compound	space group	case	theory	remark	result	measured
Li2SnGeSe3S	Cm	-	PBEsol	-	minimum optical phonon frequency ω_min at the Γ point (imaginary modes negative) 43.01 cm^-1; average high-frequency dielectric constant 9.409; static refractive index n(0) averaged over directions 3.067	-
LuNi4Al	F-43m	-	r2SCAN	-	formation enthalpy -0.5 eV per atom	-
MgTi5	P-6m2, No. 187	5 GPa	EAM (force field)	-	minimum optical phonon frequency ω_min at the Γ point (imaginary modes negative) 58.85 cm^-1	-
ZrPt2Zn	P4/mmm, No. 123	-	HSE06	-	D(E) averaged from about 0.2 eV below to about 0.2 eV above EF 0.351 states/eV per atom; mean magnitude of the group velocity on the Fermi surface 6.399 10⁵ m/s; arithmetic mean of the Voigt and Reuss shear moduli 65.17 GPa; Young's modulus (Voigt–Reuss–Hill average) 175.1 GPa; elastic stiffness coefficient c11 237.5 GPa; elastic stiffness coefficient c12 162.8 GPa	-
MgScGa2	P4/mmm, No. 123	-	MACE-MPA-0 (machine-learned potential)	-	minimum optical phonon frequency ω_min at the Γ point (imaginary modes negative) 98.04 cm^-1	-
PbSn5Se6	C2/m	-	HSE06	-	calculated energy band gap 0.0 eV	-
Ge5SSe3Te	R3m, No. 160	biaxial ε∥ = -1%, (0001) plane	HSEsol	-	calculated smallest direct gap 0.623 eV	-
Cs5H3F2	C2/m, No. 12	biaxial ε∥ = +2.4%, (001) plane	PBEsol	-	minimum optical phonon frequency ω_min at the Γ point (imaginary modes negative) 31.53 cm^-1; average high-frequency dielectric constant 2.872; static refractive index n(0) averaged over directions 1.695	-
TiRu2PtAl2	Cmmm	-	PET-OMat-S (machine-learned potential)	-	arithmetic mean of the Voigt and Reuss shear moduli 104.8 GPa; Young's modulus (Voigt–Reuss–Hill average) 268.3 GPa; Hill-averaged Poisson ratio 0.280; longitudinal wave speed cL in a polycrystal 5.933 km s⁻¹; S-wave velocity of the polycrystalline material 3.282 km s⁻¹; Debye temperature from elastic constants 449.6 K	-
Cd3Zn3Te5Se	Cm, No. 8	at the lattice parameters of Pb3Zn3Te5Se	vdW-DF2	-	calculated energy band gap 0.5 eV	-
SrThBr6	R-3	+2% biaxial strain in the (0001) plane, other dimensions held	r2SCAN	-	minimum optical phonon frequency ω_min at the Γ point (imaginary modes negative) 37.17 cm^-1; average high-frequency dielectric constant 3.058; static refractive index n(0) averaged over directions 1.749; refractive index difference ne − no 0.011	-
manganese aluminum	Pm-3m, No. 221	biaxial ε∥ = -1%, (111) plane	SCAN+rVV10	-	D(E) averaged from about 0.2 eV below to about 0.2 eV above EF 0.526 states/eV per atom; mean magnitude of the group velocity on the Fermi surface 5.290 10⁵ m/s; DOS spin polarization near EF -40.40 %; largest local magnetic moment (spin contribution) 3.272 μB; ⟨σ∥⟩ (tension positive) -2.209 GPa	unstrained MnAl (τ, P4/mmm): ordered moment = 1.94 μB (for Mn)
VTi3C4	Cmmm	-	r2SCAN	-	electron-phonon coupling strength λ 0.515; average distance an electron travels between collisions at 300 K 5.304 nm	-
LaGeN2F	Cmcm	-2.4% uniaxial strain along [100], other dimensions held	HSE06	-	average nearest-neighbor distance ⟨dNN⟩ 2.035 Å; minimum distance from F to its nearest neighbors 2.587 Å; maximum first-shell bond length around fluorine 3.222 Å	-
CaZrBi2	R-3m, No. 166	-	HSE06	-	Debye temperature from elastic constants 209.9 K	-
BaAl3Si	I4mm, No. 107	-	PBEsol+SOC	-	D(E) averaged from about 0.2 eV below to about 0.2 eV above EF 0.371 states/eV per atom	-
Pt3CuAl2	P3m1	+2.4% biaxial strain in the (0001) plane	PET-MAD-S 1.6 (machine-learned potential)	-	minimum optical phonon frequency ω_min at the Γ point (imaginary modes negative) 44.73 cm^-1	-
Cu3AuF8	C2/m, No. 12	-	rVV10	not the ground state	formation enthalpy -1.4 eV per atom	-
Sn3CSi2	Imm2, No. 44	-	HSE06	-	atomic volume 25 Å³/atom	-
Sc3Co2Zn	P4/mmm, No. 123	-	r2SCAN	-	D(E) averaged from about 0.4 eV below to about 0.4 eV above EF 0.504 states/eV per atom; DOS spin polarization near EF 19.42 %; largest local magnetic moment (spin contribution) 1.250 μB	-
HgCd3S4	R3m, No. 160	-	r2SCAN	-	atomic volume 26 Å³/atom	-
PbTi4O9	C2	on the lattice of PbGe4O9	PBEsol	without LO-TO splitting	highest-frequency Γ mode without LO–TO splitting 877 cm^-1	-
Be2Zn2STe3	Pmm2, No. 25	-	PBEsol	-	bulk modulus B0 61 GPa	-
Ga4Sn2TeS	I-4, No. 82	-	HSE06	-	formation enthalpy -0.2 eV per atom	-
cesium lead bromide	Cmcm, No. 63	-	HISS+SOC	-	calculated smallest direct gap 3.099 eV	-
Ta2NbSb	Ama2, No. 40	-	r2SCAN	-	atomic volume 18 Å³/atom	-
CdScAlSe3Te	P1, No. 1	-	MACE-MPA-0 (machine-learned potential)	-	bulk modulus B0 25 GPa	-
Mg2HfTaN4	P2/m, No. 10	-	PBEsol	without LO-TO splitting	highest-frequency Γ mode without LO–TO splitting 665 cm^-1	-
Cu3AgIn	Cm, No. 8	10 GPa	r2SCAN	-	lattice parameter along the a axis 7.777 Å; lattice parameter b 4.039 Å; cell length c 5.402 Å; crystallographic density Dx 10.11 g/cm³; average nearest-neighbor distance ⟨dNN⟩ 2.525 Å; minimum distance from Cu to its nearest neighbors 2.469 Å	-
Ta3In	P4/mmm, No. 123	-	HSE06	-	D(E) averaged from about 0.2 eV below to about 0.2 eV above EF 0.425 states/eV per atom; mean magnitude of the group velocity on the Fermi surface 4.365 10⁵ m/s; arithmetic mean of the Voigt and Reuss shear moduli 86.96 GPa; Young's modulus (Voigt–Reuss–Hill average) 223.0 GPa; elastic stiffness coefficient c11 263.5 GPa; elastic stiffness coefficient c12 147.2 GPa	-
CsRbLi2S2	P4mm	-	LDA (VWN)	-	calculated energy band gap 2.4 eV	-
Li4CdN2	R-3m	-	PET-OMAD-S (machine-learned potential)	-	minimum optical phonon frequency ω_min at the Γ point (imaginary modes negative) 162.8 cm^-1; direction-averaged lattice contribution to the thermal conductivity at 300 K 4.843 W/(m K); κL perpendicular to c at 300 K 4.126 W/(m K); lattice thermal conductivity κL along c at 300 K 6.276 W/(m K); lattice thermal conductivity (κxx + κyy + κzz)/3 at 300 K with one isotope per element 4.932 W/(m K)	-